Calculations on holes in AgZn2InS4 (I-42m) with r²SCAN + spin-orbit coupling yield a Seebeck coefficient at 300 K (doping 1e+18 per cm³) of 584 μV/K, a Seebeck coefficient at 300 K (doping 1e+19 per cm³) of 387 μV/K, a Seebeck coefficient at 300 K (doping 1e+20 per cm³) of 203 μV/K and a Seebeck coefficient at 300 K (doping 1e+21 per cm³) of 86 μV/K. With DFT-r2SCAN, we obtain for BaCa$_6$O(PO$_4$)$_4$ (R-3m) a highest polar longitudinal frequency of 1137 cm-1. Calculations on epsilon-Cu3Sn (Pmmn) (at 300 K) with DFT-r2SCAN yield a median free path (heat carriers) of 6.6 nm, a median speed (heat carriers) of 1.9 km/s and a median lifetime (heat carriers) of 3.2 ps. With r²SCAN+U, we obtain for Ca2MnGeO6 (P21/c) (at 300 K) a median free path (heat carriers) of 34 nm, a median speed (heat carriers) of 4.4 km/s and a median lifetime (heat carriers) of 7.9 ps.